Calculated properties

compound; symmetry; system; functional; remark; result
Fe5Al3 intermetallic; Cmmm; -; DFT-HSE06; doubtful: the cells may be in different spin or electronic states, so their differences needn't come from the stated change; magnetic moment 1.57 μB per atom
strontium lutetium indium telluride (Sr2LuInTe4); P2/m; -; PET-MAD-S 1.6 (machine-learned potential); -; volume 34.4 Å³ per atom
WCu8 intermetallic; I4/mmm; lattice parameters set to WNi8 values; DFT-PBEsol; -; "density of states within about 0.2 eV of the Fermi level 0.571 states/eV per atom; shear modulus (Hill average) 71.95 GPa; Young's modulus (Hill average) 198.9 GPa; elastic constant C11 421.8 GPa; elastic constant C12 153.5 GPa; elastic constant C13 265.4 GPa"
hafnium tin platinum sulfide (HfSn2PtS8); P3m1; (0001) in-plane biaxial strain of +1.2%; evGW0@PBEsol; -; calculated band gap 1.38 eV
Hf8Ni4As3P; Cm; -0.75% biaxial strain in the (001) plane; rev-vdW-DF2; -; density of states within about 0.4 eV of the Fermi level 0.631 states/eV per atom
LiBa2CuSb2; P-6m2; -; evGW@r2SCAN; -; calculated smallest direct gap 1.126 eV
palladium silver telluride (Pd5Ag2Te); I4mm; uniaxially strained by +1.2% along [001]; HISS; -; calculated band gap 0.00 eV
Pd4Au5 intermetallic; C2/m; -; SCAN; -; volume 16.0 Å³ per atom
strontium magnesium nickel fluoride (SrMg2NiF8); P2/m; parallel spin alignment; M05; -; largest spin moment on one atom 1.775 μB
CsGeO6Br; P312; -; MS2; doubtful: it includes the strain energy of another functional's geometry; formation energy -0.64 eV per atom
Ir2Ag3 intermetallic; R-3m; -; SevenNet-l3i5 (machine-learned potential); -; formation energy 0.32 eV per atom
potassium tin hydride (KSnH); P2_1/m; -; BEEF-vdW; -; formation energy -0.20 eV per atom